Simulation summary

Ti4Ta7WRe3Al in No. 225; DFT-PBEsol; density 14.24 g/cm³; energy above competing phases 139 meV/atom; states at Fermi level 1.31 per eV per atom
Fe11Ti(PO4)8 in P-1; r2SCANh; band gap by r2SCANh 1.52 eV
Y2HgTe4 in No. 227; r2SCAN+rVV10; magnetic moment 0.00 μB per atom
W25Mo3GeAs in No. 99; DFT (r2SCAN); magnetic moment 0.00 μB per atom